DFT results

crystal	symmetry	method	bulk modulus B0 [GPa]
Mn₂Fe₂Pd₅PtNi₆	No. 69	PET-OMat-S (machine-learned potential)	166
SrCaU₂O₈	No. 10	MACE-MPA-0 (machine-learned potential)	143
Bi₂Te₂O	No. 12	SevenNet-l3i5+D3(BJ) (machine-learned potential)	46
Sc₃MnNi₂	No. 123	DFT (PBEsol)	104